{"formula": "Σ37 (743)[-111] symmetric tilt grain boundary in CsCl-type RhAl", "xc": "DFT-r2SCAN", "remark": "may depend on the cell's size", "r_max of interstitial sites (site centre to nearest nucleus) [Å]": 2.09}
{"formula": "[001] symmetric tilt GB Σ13(510) of fcc-Rh", "xc": "DFT-r2SCAN", "r_max of interstitial sites (site centre to nearest nucleus) [Å]": 2.33}
{"formula": "Σ29 [001](520) STGB in FCC Cu", "xc": "DFT-r2SCAN", "r_max of interstitial sites (site centre to nearest nucleus) [Å]": 1.99}
{"formula": "Σ13 (510)[001] symmetric tilt grain boundary in diamond-cubic Ge", "xc": "DFT-r2SCAN", "remark": "may depend on the cell's size", "r_max of interstitial sites (site centre to nearest nucleus) [Å]": 2.89}
{"formula": "Σ5 (310)[001] symmetric tilt grain boundary in rock-salt TiN", "xc": "DFT-r2SCAN", "r_max of interstitial sites (site centre to nearest nucleus) [Å]": 2.10}
{"formula": "Σ13 (320)[001] symmetric tilt grain boundary in rock-salt MgO", "xc": "DFT-r2SCAN", "r_max of interstitial sites (site centre to nearest nucleus) [Å]": 2.20}
{"formula": "symmetric tilt grain boundary on the (109) plane about the [010] axis in WSi2 (C11b structure)", "xc": "DFT-r2SCAN", "r_max of interstitial sites (site centre to nearest nucleus) [Å]": 2.10}
{"formula": "Σ5 (210)[001] symmetric tilt grain boundary in rock-salt TaC", "xc": "DFT-r2SCAN", "r_max of interstitial sites (site centre to nearest nucleus) [Å]": 2.49}
{"formula": "Σ35 (513)[11-2] symmetric tilt grain boundary in fcc Au", "xc": "DFT-r2SCAN", "r_max of interstitial sites (site centre to nearest nucleus) [Å]": 2.27}
{"formula": "asymmetric 35.4° grain boundary (1 -4 1)/(-11 -4 5) (Σ27) in fcc Ir", "xc": "DFT-r2SCAN", "r_max of the interstitial voids (to the nearest nucleus) [Å]": 2.18}
{"formula": "Σ3 (111)[1-10] symmetric tilt grain boundary in diamond-cubic C", "xc": "DFT-r2SCAN", "r_max of interstitial sites (site centre to nearest nucleus) [Å]": 1.65}
{"formula": "Σ33 [1-10](118) symmetric tilt CSL boundary in BCC W", "xc": "DFT-r2SCAN", "r_max of interstitial sites (site centre to nearest nucleus) [Å]": 2.25}
{"formula": "the (30-34)[1-210] symmetric tilt grain boundary in hcp Os", "xc": "DFT-r2SCAN", "r_max of interstitial sites (site centre to nearest nucleus) [Å]": 2.27}
{"formula": "(11-20) twin in WC-type MoP", "xc": "DFT-r2SCAN", "r_max of interstitial sites (site centre to nearest nucleus) [Å]": 2.22}
{"formula": "Σ3 (11-1)/(-1-15)[1-10] asymmetric tilt grain boundary in L12 Al3Sc", "xc": "DFT-r2SCAN", "r_max of interstitial sites (site centre to nearest nucleus) [Å]": 2.20}
{"formula": "the (32-51) twin boundary in hcp Ru", "xc": "DFT-r2SCAN", "r_max of interstitial sites (site centre to nearest nucleus) [Å]": 2.18}
{"formula": "Σ61 (11 1 0)[001] symmetric tilt grain boundary in bcc Ta", "xc": "DFT-r2SCAN", "r_max of interstitial sites (site centre to nearest nucleus) [Å]": 2.45}
{"formula": "the Σ51 (117)[1-10] symmetric tilt grain boundary in CsCl-type IrAl", "xc": "DFT-r2SCAN", "r_max of interstitial sites (site centre to nearest nucleus) [Å]": 2.17}
{"formula": "the (323) twin boundary in β-Sn", "xc": "DFT-r2SCAN", "remark": "r2SCAN puts another bulk phase lower; a lower structure may exist; may depend on the cell's size; the boundary is a wide layer", "r_max of interstitial sites (site centre to nearest nucleus) [Å]": 2.85}
{"formula": "Σ9 (111)/(-1-15)[1-10] asymmetric tilt grain boundary in rock-salt TiC", "xc": "DFT-r2SCAN", "r_max of interstitial sites (site centre to nearest nucleus) [Å]": 2.06}
{"formula": "[-111] symmetric tilt GB Σ13(431) of bcc-Mo", "xc": "DFT-r2SCAN", "r_max of interstitial sites (site centre to nearest nucleus) [Å]": 2.06}
{"formula": "Σ29 (520)[001] symmetric tilt grain boundary in diamond-cubic Si", "xc": "DFT-r2SCAN", "r_max of interstitial sites (site centre to nearest nucleus) [Å]": 2.58}
{"formula": "(21-33) twinning boundary in the WC-type phase of WC", "xc": "DFT-r2SCAN", "r_max of interstitial sites (site centre to nearest nucleus) [Å]": 2.05}
{"formula": "the Σ3 (55-7)/(-1-13)[1-10] asymmetric tilt grain boundary in fcc Ag", "xc": "DFT-r2SCAN", "remark": "may depend on the cell's size", "r_max of interstitial sites (site centre to nearest nucleus) [Å]": 2.21}
{"formula": "(10-11)[1-210] symmetric tilt grain boundary in hcp Ti", "xc": "DFT-r2SCAN", "remark": "r2SCAN puts another bulk phase lower", "r_max of interstitial sites (site centre to nearest nucleus) [Å]": 2.05}
{"formula": "Σ51 (117)[1-10] symmetric tilt grain boundary in fluorite NiSi2", "xc": "DFT-r2SCAN", "remark": "a lower structure may exist; may depend on the cell's size", "r_max of interstitial sites (site centre to nearest nucleus) [Å]": 2.58}
{"formula": "(111) twin in MnP-type NiSi", "xc": "DFT-r2SCAN", "r_max of interstitial sites (site centre to nearest nucleus) [Å]": 2.15}
{"formula": "Al-rich antiphase boundary on (1 0 0) with displacement vector 1/2[1 -1 0] in L12 Al3Lu", "xc": "DFT-r2SCAN", "r_max of the interstitial voids (to the nearest nucleus) [Å]": 2.08}
{"formula": "(32-51) twin in WC-type TaN", "xc": "DFT-r2SCAN", "r_max of interstitial sites (site centre to nearest nucleus) [Å]": 2.10}
{"formula": "the asymmetric 70° grain boundary (1 -1 0)/(5 -1 -12) in C11b MoSi2", "xc": "DFT-r2SCAN", "r_max of the interstitial voids (to the nearest nucleus) [Å]": 2.05}
{"formula": "asymmetric 43.2° grain boundary (5 -8 4)/(-10 -2 1) (Σ35) in fcc Al", "xc": "DFT-r2SCAN", "remark": "a lower structure may exist", "r_max of the interstitial voids (to the nearest nucleus) [Å]": 2.18}
{"formula": "Σ37 (743)[-111] symmetric tilt grain boundary in CsCl-type NiAl", "xc": "DFT-r2SCAN", "remark": "a lower structure may exist; may depend on the cell's size", "r_max of interstitial sites (site centre to nearest nucleus) [Å]": 1.90}